Q: What does DFT-r2SCAN give for the recoil ejection of O from the surface of initially bare TiN(100), then modified (N replaced by O: 5.6 per nm²) (kick along the outward normal to the O atom, which has 5 O-Ti bonds to the surface and lies 0.16 Å below the highest atom, 0.71 nm² cell at 0 K)?
A: The mean length of its O-Ti bonds to the surface (before the kick) is 2.21 Å, the q(O) of the kicked atom (Bader partitioning, before recoil) is -1.43 e and the average Bader charge on the bonded Ti neighbours prior to recoil is 1.70 e.